First-principles data

We ran HSE on V_Ga near the Al₂SiO₅/GaN(0001) interface (4.1 Å into the GaN from interface 2, the N face, (000-1), of GaN against Al2SiO5, at a site bonded to 4 N) (remark: one site in one model; the defect moves or rebonds away from this site; not converged with the cell's size; this method missed its lab check) and found that its trap energy E_T − E_V for the +3/+2 transition, with respect to the GaN valence band is 1.04 eV, its trap depth below the GaN conduction band edge, +3/+2 transition is 2.17 eV, its (+3/+2) charge transition level above the a-Al₂SiO₅ VBM is 1.99 eV, its depth of the (+3/+2) defect level below the conduction band edge of amorphous Al₂SiO₅ is 3.72 eV, its trap energy E_T − E_V for the +2/0 transition, with respect to the GaN valence band is 1.16 eV and its trap depth below the GaN conduction band edge, +2/0 transition is 2.05 eV.
When the gas-phase dissociation YCl2(NMe2) → YCl2 + NMe2 is calculated with PBE0-D3(BJ)//ωB97X-D3(BJ) (remark: not checked against measurements), the 0 K bond dissociation energy is 3.67 eV.
We ran PBEsol ΔSCF on r2SCAN+rVV10 geometries on a C atom (in C2H6In; bonded to 3 H and In; one of 2 alike) of the adsorbed product of the step O-H* + InMe3 → O-InMe2* + CH4 on hydroxylated monoclinic HfO₂(-111) surface (2.3 terminal OH/nm², 2.3 bridging OH/nm²) (coverage 0.76 per nm²) (remark: not checked against measurements; the product may have lower forms) and found that its C 1s core-level shift relative to C bonded to 3 H and In in gas-phase InMe3 is -0.54 eV.
When the aqueous reaction with reactants NH₂OH and SiH(OH)(SiH₃)₂ and products SiH(OH)(ONH₂)(SiH₃) and SiH₄ (undissociated molecules at 1 mol/L in pure water, no explicit solvent) is calculated with DLPNO-CCSD(T)/CBS//B3LYP-D4 plus ωB97M-V/SMD solvation (remark: checked against only a few measurements), the ΔG at 25 °C is -96.8 kJ/mol.
We ran r2SCAN-D4//ωB97X-D3(BJ) on the gas-phase ligand exchange Sb(N(CH3)2)3 + BH3 → SbH(N(CH3)2)2 + BH2N(CH3)2 (remark: not checked against measurements) and found that its enthalpy change from reactants to products at 298 K is -154.9 kJ/mol.
When the nucleophilic cleavage by F⁻ of the Si–N bond in the SiF₃-NHSiH₃ cluster model of Si3N4 in aqueous media (6 further explicit waters, etchant at 1 mol/L, associative path) is calculated with B3LYP-D4/C-PCM (remark: this method missed its lab check; another path, with a much lower barrier, may be taken instead; ωB97M-V's Si-N barriers are far below those from measured etch rates), the ΔG(lower → upper point) at T = 25 °C using the barrier-determining pair from ωB97M-V is 33.0 kJ/mol.
We ran HISS on a Rh(Hf) center in ordered Hf₀.₅Zr₀.₅O₂ (space group Pc) (net spin 1 μB at charge -2 and 0 μB at charge -3, in a metastable form at charge -3) (remark: a lower electronic state was found; the host also self-traps holes; such values missed their lab check) and found that its E_em^vert (h⁺ capture, initial q = -3) is 4.08 eV.
We ran r2SCAN + harmonic transition-state theory on an O vacancy near the SiO₂/GaN interface, polar faces of GaN (1.1 Å into the amorphous SiO2 from interface 2, the N face, (000-1), of GaN against SiO2, total charge +1, reaction: Si-H-Si → Si-Si + H on a nearby anion) (remark: one path at one site in one model; only H's modes are counted; no tunnelling; not checked against measurements) and found that its k_H/k_D for the forward reaction at 125 °C is 1.9, its k_H/k_D for the forward reaction at 400 °C is 1.6, its KIE (k_H/k_D) of the reverse reaction at 125 °C is 3.6 and its KIE (k_H/k_D) of the reverse reaction at 400 °C is 2.3.
When P21/c ZrO₂ with C substituting on 3.12% of anion sites, charge-balanced by O vacancies at 3.12% site concentration (stress-free, Zr32C2O60 cell) is calculated with GGA-PBEsol (remark: not checked against measurements), the energy above the polar orthorhombic phase (Pca2_1) is -43.8 meV per formula unit.
When a free-standing (011) slab of polar orthorhombic (Pca21) ZrO₂ with 8 cation layers (polar axis c, with 3 × (O replaced by 2 F) on each face per 38 Å² cell) is calculated with r2SCAN+rVV10 (remark: not checked against measurements), the ECN of cation layer 7 from the P+ surface is 7.3.
When a Hf atom (bonded to 6 O at 2.05 to 2.18 Å and 1 H at 2.21 Å; bonded to the added H; 2.8 Å into the monoclinic HfO2(010) from the electrode's outer plane) at H on O's site (1.8 Å into the monoclinic HfO2(010) from the electrode's outer plane) in a stack of (010)-oriented monoclinic HfO₂ between (110)-oriented tungsten electrodes with an additional 5.6 oxygen atoms per square nanometre is calculated with r2SCAN ΔSCF (remark: atoms' shifts narrowly missed their lab check; one small model of the interface; includes a wider rearrangement of the stack; without the defect, a final state screened by an electron from the metal, up to 1 eV under the poorly screened one; a final state screened by an electron from the metal, up to 1 eV under the poorly screened one; the frozen core made Hf's shifts 21% too large in test molecules), the Hf 4f binding energy shift with respect to the same atom without the defect is -0.62 eV.
When Al(N(CH3)2)3 adsorbed on Al-terminated θ-CuAl2(001) precovered with 2.2 hfac per nm² (1.83 nm² cell, hfac: hexafluoroacetylacetonate) is calculated with r2SCAN+rVV10//rev-vdW-DF2 (remark: the same calculation in rev-vdW-DF2 missed its lab check on clean surfaces; the surface itself rearranges; the layer rearranges into a higher form than its reference, and a lower one may exist; the layer has a lower arrangement that the search missed; the search may have missed a lower arrangement of the layer; it binds differently on the clean surface), the weakening of adsorption relative to the clean surface (positive if weaker) is 1.15 eV.
We ran ωB97M-V/SMD//B3LYP-D4 on the aqueous oxidation of the Si-Si bond of SiH(OSiH3)2-SiH3 (a cluster model of silicon's native oxide) by H2O2 with F⁻ (3 further explicit waters, etchant at 1 mol/L, its parts already together, multistep oxidation) (remark: this method missed its lab check) and found that its Δ‡G at 25 °C (greatest increase from the reactants or any preceding local minimum) is 73.4 kJ/mol and its lg(k/s⁻¹) per bond from Eyring theory at 25 °C and c(preassociated etchant) = 1 mol/L is -0.1.
We ran r²SCAN on cubic ceria (CeO₂) (space group Fm-3m) (fluorite-type structure, in tension along [100], other stresses relaxed) (remark: run without spin, though a magnetic state lies lower at the highest stress) and found that its E_strain at tensile strain ε = 1% is 1.3 meV/atom, its E_strain at tensile strain ε = 2.5% is 8.0 meV/atom and its E_strain at tensile strain ε = 5% is 31.4 meV/atom.
We ran r²SCAN on an O atom (bonded to 1 In and 3 Zn; to 1 In and 2 Zn without the defect; 3.99 Å from the defect) at interstitial H (charge +1; as a hydroxyl; nearest metals Zn at 2.4 Å, Zn at 2.5 Å, Zn at 2.5 Å, Zn at 2.7 Å and In at 3.2 Å) in amorphous In-Ga-Zn oxide (In:Ga:Zn = 1:1:4) (remark: such values missed their lab check; a learned potential made the glass) and found that its NQCC C_Q for ¹⁷O is 1.55 MHz and its asymmetry parameter η of the electric field gradient tensor is 0.56.
When substitutional Ge on the As site at a perfect screw dislocation in cubic gallium arsenide (GaAs) (space group F-43m) (Burgers vector 1/2⟨110⟩, line along ⟨110⟩, core structure: glide set, reconstructed with a double period, one defect per 16.0 Å of line) is calculated with r²SCAN, the nearest-neighbour distance of Ge in the bulk, charge state -1 is 2.40 angstrom and the q_Löwdin(Ge), bulk, defect charge -1 is -0.16 e.